{"compound": "indium gallium zinc oxide (InGaZnO4)", "space_group": "P2/m", "system": "Hf–Zn defect pair (Hf_In–Zn_Ga), Ga and Zn ordered in rows, charge 0, on the In site with 6 O at 2.17 to 2.23 Å, atom: Zn with 5 O at 1.99 to 2.15 Å, part of the defect", "method": "r2SCAN", "QTAIM atomic charge of Zn in the ground state [e]": 1.34, "defect-induced change in the Bader charge on zinc [e]": 0.01}
{"compound": "Si(111), with one H on each top Si atom", "system": "band of the antisymmetric deformation of CH3 bonded to N (mixed with the umbrella of CH3 bonded to N; the lower in wavenumber of 2 such; 3 modes per cell) at the reacting site after the step Si-H* + Hf(NEtMe)4 → Si-Hf(NEtMe)3* + HNEtMe, 1.2 nm² cell", "method": "r2SCAN+rVV10", "remark": "the product may have lower forms", "assigned motion's contribution to the vibrational band [%]": 67}